DFT results

## GaAlB2P4 [Pm]
GAM results
formation energy from the elements: 0.07 eV/atom